{"formula": "C8H14K2O12", "sg": "#14", "xc": "r2SCAN+rVV10", "shear modulus [GPa]": 12.1, "Young's modulus [GPa]": 30.6, "Poisson ratio": 0.27, "density [g/cm³]": 1.84, "hydrostatic bulk modulus [GPa]": 21.9, "universal anisotropy index": 0.79}
{"formula": "La2C2Te", "sg": "C2/c", "xc": "r2SCAN", "shear modulus [GPa]": 27.7, "Young's modulus [GPa]": 73.0, "Poisson ratio": 0.32, "density [g/cm³]": 5.94, "hydrostatic bulk modulus [GPa]": 66.2, "universal anisotropy index": 3.1}